Computed values

With DFT-r2SCAN, we obtain for a N-on-Si antisite defect in β-Si3N4 (charge -1, atom: Si with 4 N at 1.63 to 1.78 Å, 2.9 Å from the defect) a QTAIM atomic charge of Si in the ground state of 3.07 e and a Bader charge difference Δq of Si (defective minus pristine crystal) of -0.01 e.

With r2SCAN ΔSCF on r2SCAN+rVV10 geometries, we obtain for an F atom (bonded to Al of the surface; accepting an H bond from N) of reacted XeF2 (split into Xe (with no bond to the surface), F (with no bond to the surface) and F (on Al)) on AlN(0001) with 75% NH2 and 25% NH3 on the top-layer Al sites (surface concentration Γ = 1.00 nm⁻²) (remark: not checked against measurements; the slab has an unscreened polarization field; other products may be lower) a F 1s core-level shift (CLS) from the line of F bound to Xe in gas-phase XeF2 of -2.54 eV, an initial-state part of BE(F 1s) − BE(1s of Xe-bonded F in XeF2 gas) of -1.89 eV and a final-state contribution to the F 1s core-level shift relative to F bonded to Xe in gas-phase XeF2 of -0.65 eV.

Calculations on an O atom (bonded to 1 In, 1 Ga and 1 Zn; 3.20 Å from the defect) at interstitial H (charge +1; as a hydroxyl; nearest metals Zn at 2.4 Å, Zn at 2.5 Å, Zn at 2.6 Å, In at 2.8 Å and In at 3.6 Å) in amorphous phase of In-Ga-Zn-O with 4:2:3 cation stoichiometry with DFT-r2SCAN (remark: not checked against measurements; a learned potential made the glass; includes a lasting rearrangement of the glass; without the cell's charged background, about 0.2 eV higher per unit of positive charge; with the core hole its sign may differ) yield an O 1s BE shift (initial state only) vs. mean O BE of the defect-free film of -0.06 eV and an initial-state O 1s core-level binding energy shift relative to the same atom in the defect-free structure of -0.14 eV.

Calculations on an O atom (bonded to 2 Ga and 2 Zn; 2.23 Å from the defect) at an O vacancy holding one H (charge -1; as H on metal; the missing O was bonded to 1 Ga and 3 Zn; nearest metals Ga at 1.6 Å, Zn at 1.6 Å, Ga at 2.0 Å, Ga at 3.2 Å and Ga at 3.3 Å) in amorphous phase of In-Ga-Zn-O with 1:3:2 cation stoichiometry with DFT-r2SCAN (remark: such values missed their lab check; a learned potential made the glass; it may ionize in a larger cell; metals trap two of the electrons, and in HSE06 such forms are almost never as stable as charge +1) yield a ¹⁷O quadrupolar coupling constant C_Q of 3.55 MHz and an electric field gradient asymmetry parameter of 0.83.

With transition-state theory on optB88-vdW//r2SCAN+rVV10, we obtain for the reaction O-H* + butanal → O-(butanal·H)* on TiN(111), with a full layer of O in the places of the next N, and H on one O in three (0.93 nm² cell, gas at 10 Pa) (remark: r2SCAN+rVV10 missed its lab check on sticking probabilities; the product can fall back, so it assumes a further step that takes 1 s) a base-10 logarithm of the per-site net rate in s⁻¹ at 150 °C, assuming no competing reactions of -6.7, a base-10 logarithm of the per-site net rate in s⁻¹ at 250 °C, assuming no competing reactions of -8.3, a base-10 logarithm of the per-site net rate in s⁻¹ at 350 °C, assuming no competing reactions of -9.3 and a base-10 logarithm of the per-site net rate in s⁻¹ at 450 °C, assuming no competing reactions of -10.1.

Calculations on the SiH3N(C(CH3)(NCH3))(CH3) adsorbate on the Cu(111) slab with rev-vdW-DF2 (remark: some starts fell apart, so it may be short-lived) yield a closest N(ads)–Cu(surf) contact of 2.08 Å, a closest Si(ads)–Cu(surf) contact of 2.33 Å, a closest H(ads)–Cu(surf) contact of 1.65 Å, a d_max(C-N) within the adsorbate of 1.47 Å, a C–C bond length in the adsorbate of 1.51 Å and a N–Si bond length in the adsorbate of 1.82 Å.

With LC-ωPBE-D3(BJ)/SMD//B3LYP-D4, we obtain for hydrolytic cleavage of the silicon–oxygen bond of the SiO2 model compound SiF3-OSi(OH)3 facilitated by aqueous HF (with 3 extra explicit water molecules and 1 M etchant, via an associative route) (remark: this method missed its lab check) a free energy of the pre-reaction complex with respect to the isolated reactants at 25 °C of 23.4 kJ mol⁻¹, a ΔG_TS1 referenced to the separate reactants (Si–O bond making and H transfer, T = 25 °C) of 30.6 kJ mol⁻¹, a Gibbs free energy at 25 °C of adduct intermediate Int1 referenced to the infinitely separated reactants of 18.3 kJ mol⁻¹, a second-intermediate free energy referenced to the free reactants (adduct, 25 °C) of 12.3 kJ mol⁻¹, a relative Gibbs energy of intermediate 3 (adduct, 25 °C, separated reactants = 0) of 31.7 kJ mol⁻¹ and a free energy of the Si–O bond-breaking transition state TS4 relative to the isolated reactants at 25 °C of 39.8 kJ mol⁻¹.

Calculations on the complex formed by an O vacancy and a Si vacancy in sinoite (Si2N2O) (charge -1, spin 1/2, about C1 symmetry, nucleus: Si with 1 O at 1.63 Å and 3 N at 1.69 to 1.76 Å, 1.69 Å from the atom with the most spin) with DFT-HSE06 (remark: the isotropic part lacks core polarization) yield an isotropic hyperfine interaction with the ²⁹Si nucleus of 32.2 MHz and an anisotropic part b of the silicon-29 hyperfine interaction (where A∥ = a + 2b) of -2.30 MHz.

Calculations on a perovskite (SrTiO3)_8 cell with 1 H inserted interstitially and Ga occupying 1 of the Ti positions (lowest-energy config. found, stress = 0, SG Pm, pseudocubic a ≤ b ≤ c, single domain, 0 K, const. strain) with r2SCAN+rVV10 with PBEsol's Born charges and ε∞ (remark: this method missed its lab check; a very soft mode makes the permittivity uncertain along one axis; functionals disagree over twofold along one direction; functionals disagree on whether it's polar; the cell is polar, so this may be a frozen ferroelectric's response; its symmetry isn't settled; omits the quantum motion that keeps real SrTiO3 non-polar) yield a lowest eigenvalue of ε(0) of 104, an intermediate principal component of the diagonalized static dielectric tensor of 120 and a largest eigenvalue of the static dielectric tensor of 4880.

With PBEsol (partly with r2SCAN force constants) + T-matrix and Boltzmann transport, we obtain for a N substitutional on O in rhombohedral ZnInGaO4 (space group R3m, no. 160) (ordered crystal model, O site in a 3 Ga/1 Zn coordination shell, defect charge q = -1, N_def = 1×10^20 cm^-3, phonon-electron scattering omitted) (remark: the same calculation in r2SCAN missed its lab check on dopants that give free carriers; the defect's scattering is probably a little low; the real, disordered material conducts heat much less well) an average defect scattering rate of 0.5 THz phonons from the force-constant difference alone of 0.0053 ns⁻¹, an average defect scattering rate of 1 THz phonons from the force-constant difference alone of 0.077 ns⁻¹, an average defect scattering rate of 1.5 THz phonons from the force-constant difference alone of 0.39 ns⁻¹, an average defect scattering rate of 2 THz phonons from the force-constant difference alone of 2.3 ns⁻¹, an average defect scattering rate of 3 THz phonons from the force-constant difference alone of 9.1 ns⁻¹ and an average defect scattering rate of 4 THz phonons from the force-constant difference alone of 17 ns⁻¹.

With r2SCAN on r2SCAN+rVV10 geometries, we obtain for one HF molecule in a-C:H with 36 at.% H (modeled as C96H54) (one simulation cell's bottleneck, ring of 27 C atoms, centered 1.53 Å from the closest atom of the pristine glass, closest contact H···H = 1.69 Å) (remark: not checked against measurements; the glass is a bond-switching model) an Ea for permeation (highest transition state on the easiest route through the glass vs. the free gas) of 0.82 eV and an Ea for diffusion (highest transition state on the easiest route through the glass vs. the most stable site) of 1.11 eV.

Calculations on polar orthorhombic (Pca21) Hf0.5Zr0.5O2 with Lu on 12.5% of the cation sites and Nb on 12.5% of the cation sites (stress-free, one quasi-random Hf12Zr12Lu4Nb4O64 cell, single domain, axis 1 the long one and 3 along the polarization as counted from fluorite) with DFT-HSE06 (remark: not checked against measurements) yield a stiffness tensor element c44 of 88 GPa, a stiffness tensor element c55 of 75 GPa and a stiffness tensor element c66 of 117 GPa.

Calculations on Ti in place of one Sc atom 2.6 Å below the Sc-terminated ScSi(010) surface (axes c < a < b) with rev-vdW-DF2 (remark: this method missed its lab check on pure metals) yield a Ti-for-Sc substitution energy vs. solid titanium and scandium of 0.46 eV and a solute segregation energy (zero at the corresponding site 4.8 Å deep, negative where this site is more stable) of 0.01 eV.

With LAK + defect scattering theory, we obtain for substitutional H (H_Ir) in the off-centre configuration in cubic IrAl (space group Pm-3m, no. 221) (remark: not checked against measurements; spin-orbit coupling would change it) a Δρ0/c in the dilute limit of 9.14 μΩ cm per at.%.

With DFT-r2SCAN, we obtain for the Pt interstitial in quartz (SiO2) (space group P3_221, no. 154) (lowest-energy configuration for each charge state) (remark: the supercell may bias an open shell's anisotropy; not checked against measurements) a sensitivity of the defect formation energy to biaxial tensile strain in the (001) plane, charge state +1, electron chemical potential at the VBM of -77 meV/%, a minimum ∂E_form/∂ε over orientations, uniaxial tension along [100] with lateral relaxation, charge state +1, Fermi level at Ev of -47 meV/% and a strain coefficient of the formation energy (tension positive) for uniaxial loading along [100] with free lateral relaxation, most positive over orientations, charge +1, Fermi level at EV of -8 meV/%.

Calculations on fluorine loss from adsorbed SiCl3F (SiCl3F* → SiCl3* + F*) on the Mo/Si-terminated (110) slab of tetragonal MoSi2 with optB88-vdW//rev-vdW-DF2 (remark: the same calculation in rev-vdW-DF2 missed its lab check; only an estimate, as no saddle converged) yield an activation energy from the adsorbed reactant of 0.95 eV and a TS energy vs. gas-phase reactant of -0.86 eV.

Calculations on the reaction SiH3F* → SiH2F* + H* on Mo(321) with harmonic transition-state theory on RPBE//rev-vdW-DF2 (remark: it probably has a faster way to split) yield a log10 of the forward rate coefficient in s⁻¹ at 200 °C of 12.8, a log10 of the forward rate coefficient in s⁻¹ at 300 °C of 12.8, a log10 of the forward rate coefficient in s⁻¹ at 400 °C of 12.8, a log₁₀(k_−1/s⁻¹), reverse step, per site with θ = 1 for each reacting adsorbate, T = 300 °C of 3.8 and a log10 of the reactive sticking coefficient at 300 °C of 0.0.

Calculations on the gas-phase dissociation BMe2(OSiH3)⁺ → BMe(OSiH3) + CH3⁺ with ωB97M-V//ωB97X-D3(BJ) (remark: not checked against measurements) yield a fragmentation energy at 0 K of 4.70 eV.

With transition-state theory on ωB97M-V//r2SCAN+rVV10, we obtain for the reaction F* + aniline → NHPh* + HF on amorphous Al2O3 slab terminated by 7.2 F per nm² (1.11 nm² supercell, gas pressure 10 Pa) (remark: not checked against measurements; one patch of a glass that a learned potential made; the slab has a lower form) an activation energy from the local Arrhenius slope for gaseous product desorption at 250 °C of 0.29 eV and a log10(k_des/s⁻¹) of the gaseous product at 250 °C of 12.4.

With ωB97M(2) with measured sublimation enthalpies and rev-vdW-DF2's formation energy of the solid, we obtain for the reaction 2 Ni(EtCp)2(g) + 4 SiHCl3(g) → Ni2Si(s) + 4 EtCpH(g) + 3 SiCl4(g) (EtCpH: 1-ethylcyclopentadiene) (remark: the same calculation in ωB97M-V missed its lab check) a ΔHr at 298 K of -1.27 eV.

Calculations on the gas-phase DEA reaction GaClI + e⁻ → GaI⁻ + Cl with CCSD(T)//ωB97X-D3(BJ) (remark: not checked against measurements) yield a thermochemical reaction threshold ΔE(0 K) of 1.63 eV.

With PBEsol ΔSCF on r2SCAN+rVV10 geometries, we obtain for an F atom (bonded to Ir of the surface) of reacted CF (split into CO (with O from the slab, on Ir) and F (on Ir)) on Ir(111) surface with a 1/4 ML (2×2) oxygen overlayer in fcc hollow sites (surface concentration Γ = 0.98 nm⁻²) (remark: its lab check passed, but had no case like this; other products may be lower) a F 1s core-electron binding energy (CEBE) from EF on a scale anchored to one measured line of 681.97 eV.

With ωB97X-D3(BJ), we obtain for an intermediate of the gas-phase ligand exchange WOCl4 + Al(CH3)3 → WO(CH3)Cl3 + Al(CH3)2Cl (singlet, with both the old and the new bonds) an entropy with respect to the infinitely separated reactants (298 K, 1 bar) of -180.7 J/(mol K) and a sum of Hirshfeld atomic charges Σq over the fragment from reactant 1 of 0.12 e.

With r2SCAN with HSE06 band edges + a polaron self-interaction correction, we obtain for a Zn substitutional on Ge in rutile GeO2 (remark: may be too deep; the host's gap may be too narrow) a (2−/−) double acceptor level above the valence band of 1.86 eV and a (2−/−) double acceptor level below the conduction band of 1.89 eV.

With a collision-limit estimate on CCSD(T)//PBE0-D3(BJ), we obtain for the gas-phase reaction MgCp2(NHMe2) → MgCp2 + HNMe2 (remark: not checked against measurements; at the collision or kT/h limit) a log₁₀ of the upper-bound high-pressure-limit rate coefficient in s⁻¹ at 300 °C of 13.1.

With DD-r2SCAN, we obtain for a vacancy of Ga in wurtzite GaN (space group P63mc) (net spin 1 μB at charge -2 and 0 μB at charge -3) (remark: such values missed their lab check) a Franck–Condon shift dFC in charge state -2, from the geometry of charge state -3 of 0.60 eV, a HR factor, q = -2, starting at the q = -3 geometry of 14, a ħω_eff, charge state q = -2, along the -2/-3 configuration coordinate of 38 meV, a Franck–Condon shift dFC in charge state -3, from the geometry of charge state -2 of 0.67 eV, a HR factor, q = -3, starting at the q = -2 geometry of 14 and a ħω_eff, charge state q = -3, along the -2/-3 configuration coordinate of 42 meV.

Calculations on the 8-formula-unit perovskite BaTiO3 cell containing 2 Y in place of Ba and 1 vacant Ba site (most stable configuration found, cell and ions fully relaxed, P4mm symmetry) with DFT-PBEsol (remark: not checked against measurements; functionals give different forms of the perovskite cell) yield a calculated E_gap of 1.94 eV.

Calculations on the O self-interstitial in B4 ZnO (charge +1, spin 1/2, about C1 symmetry, nucleus: O with 4 Zn at 1.93 to 1.98 Å, 2.86 Å from the atom with the most spin) with DFT-HSE06 yield a local p-channel spin population (PAW-sphere projection) of 0.017 electrons.

Calculations on the etch step (*Si)2(*SiH)SiH + HCl(g) → (*Si)2SiHCl + *SiH2 (HCl breaking the Si-Si dimer bond; doped with As; As in place of a subsurface Si, two bonds from the site) on Si(100)-(2×1), with one H on each dimer atom (1.18 nm² cell) with r2SCAN+rVV10 yield a Si-Cl distance at the transition state (a bond that the reaction forms) of 3.09 Å, a Si-H distance at the transition state (a bond that the reaction forms) of 1.76 Å, a chlorine–hydrogen separation in the transition state for the bond that breaks of 1.57 Å, a scissile Si–Si bond length in the transition-state geometry of 3.26 Å and a lower bound on the wavenumber of the unstable (imaginary) mode at the TS of 545 cm-1.

Calculations on H2O adsorbed on a full inhibitor layer of 3-hexyne (bound by hexyne + H* → C6H11*; 2.5 per nm²) on amorphous HfO2 with 6.7 OH per nm² (1.19 nm² cell) with r2SCAN+rVV10 (remark: this method missed its lab check on layers' densities and losses; one patch of a glass that a learned potential made) yield an energy of molecular adsorption, with negative values meaning bound of -1.03 eV.

Calculations on SiFCH3(ads) → SiCH3(ads) + F(ads) on Si-terminated IrSi(011) (axes b < a < c) with rev-vdW-DF2 yield a dTS(Si-F), breaking bond of 2.18 Å, a modulus of the imaginary harmonic frequency of the transition structure on a rigid slab of 99 cm-1, a net adsorbate charge at the transition state from Bader analysis of 0.50 e and a zero-point energy contribution to the forward activation barrier of -0.03 eV.

Calculations on the aqueous oxidation of the In-As bond of InCl2(H2O)-AsH2 (a cluster model of InAs) by Br2 (3 further explicit waters, etchant at 1 mol/L, one-step oxidation) with ωB97M-V/SMD//B3LYP-D4 (remark: this method missed its lab check; no saddle was found, so a constrained structure stands in for it; includes the metal's uptake of water; the metal may hold too few waters) yield an electronic energy of the transition state relative to the separated reactants (In-Br forms, As-Br forms, In-As breaks and Br-Br breaks) of -41.6 kJ/mol.